With DFT (PBEsol), we obtain for Cd1 La1 P1 S1 (space group R-3m) a formation energy of -1.19 eV/atom. With DFT (r2SCAN), we obtain for Ba4 N2 S1 (space group Fd-3m) a formation energy of -1.05 eV/atom. With DFT (LDA), we obtain for Au2 Br1 Cl1 I4 (space group Pm) (remark: doubtful: it includes the strain energy of another functional's geometry) a formation energy of -0.30 eV/atom. Calculations on Zn4GeSb3 (space group Pm-3m) with hybrid DFT (HSE06) yield a formation energy of 0.19 eV/atom. Calculations on La3RhZn3Sn2 (space group P-62m) with mBEEF (remark: doubtful: it includes the strain energy of another functional's geometry) yield a formation energy of -0.69 eV/atom. With r2SCAN-L, we obtain for Cu1 Mo1 Pt2 (space group I4/mmm) (remark: doubtful: it includes the strain energy of another functional's geometry) a formation energy of -0.14 eV/atom. With BEEF-vdW, we obtain for Mn1 Pd2 Ta1 (space group I4/mmm) (remark: not the ground state) a formation energy of -0.25 eV/atom. With PET-OMat-S (machine-learned potential), we obtain for Au2 In3 Ni6 Pd1 (space group P3m1) a formation energy of 0.00 eV/atom. Calculations on Mg1 Mo5 Te8 (space group F-43m) with DFT (PBEsol) yield a formation energy of 0.13 eV/atom. With DFT (r2SCAN), we obtain for Cd2AuGaSe4 (space group I-42m) a formation energy of -0.56 eV/atom. With PET-OMat-S (machine-learned potential), we obtain for In2 Pb1 (space group Fm-3m) a formation energy of 0.09 eV/atom. Calculations on PtCu2Al3 (space group P-3m1) with MACE-MPA-0 (machine-learned potential) yield a formation energy of -0.48 eV/atom. Calculations on Al3 Co2 Ti3 (space group P4/mmm) with PET-OMat-S (machine-learned potential) yield a formation energy of -0.45 eV/atom. With hybrid DFT (HSE06), we obtain for TaRuCu3Pt (space group Cm) (Cm order with 33% unlike pairs) (remark: doubtful: it includes the strain energy of another functional's geometry) a formation energy of -0.04 eV/atom. With DFT (LDA), we obtain for Fe2Al3Sn (space group Fd-3m) (remark: doubtful: it includes the strain energy of another functional's geometry) a formation energy of -0.18 eV/atom. Calculations on Cs3 Te4 V1 (space group I-43m) with DFT (PBEsol) yield a formation energy of -0.71 eV/atom. With DFT (r2SCAN), we obtain for Cu2 In1 Lu1 Te4 (space group P2/m) a formation energy of -0.57 eV/atom. With r2SCAN+rVV10, we obtain for Cu6 Mn1 Mo1 (space group P-6m2) (remark: not the ground state; doubtful: it includes the strain energy of another functional's geometry) a formation energy of 0.19 eV/atom. With DFT (PBEsol), we obtain for MgAl2GeN4 (space group I-42m) a formation energy of -1.03 eV/atom. With r2SCAN-L, we obtain for Cu3 Lu1 P2 (space group P-3m1) a formation energy of -0.54 eV/atom. With PET-OMAD-S (machine-learned potential), we obtain for Ga1 S1 Te1 Tl1 (space group P3m1) (remark: doubtful: it includes the strain energy of another functional's geometry) a formation energy of -0.20 eV/atom. With DFT (r2SCAN), we obtain for Al1 Ga1 O8 Ta2 (space group Cm) a formation energy of -2.97 eV/atom. Calculations on Cu5 In2 Sn1 (space group I4/mmm) with DFT (PBEsol) yield a formation energy of 0.12 eV/atom. With vdW-DF3-opt1, we obtain for Cd3 S3 Te2 Zn2 (space group I-4m2) a formation energy of -0.56 eV/atom. Calculations on F1 H1 La2 S2 (space group P-6m2) with hybrid DFT (HSE06) yield a formation energy of -2.55 eV/atom. With DFT (PBEsol), we obtain for Nb4Mn4Ni4GaSi3 (space group P-43m) a formation energy of -0.30 eV/atom. Calculations on Sc2CrCu9 (space group P4/mmm) with DFT (PBEsol) yield a formation energy of 0.08 eV/atom. Calculations on Ag2 Cd1 S1 Sn1 Te3 (space group Cc) with DFT (LDA) (remark: doubtful: it includes the strain energy of another functional's geometry) yield a formation energy of -0.15 eV/atom. With hybrid DFT (HSE06), we obtain for A15 Zr3Sn a formation energy of -0.38 eV/atom. Calculations on Mo1 Nb3 Si2 (space group Fmm2) with DFT (PBEsol) yield a formation energy of -0.56 eV/atom. With DFT (LDA), we obtain for Al5 Co4 Mo1 (space group P4/mmm) (remark: doubtful: it includes the strain energy of another functional's geometry) a formation energy of -0.55 eV/atom. Calculations on Ge1 Hf3 Si3 Zr1 (space group Pm) with hybrid DFT (HSE06) (remark: doubtful: it includes the strain energy of another functional's geometry) yield a formation energy of -0.87 eV/atom.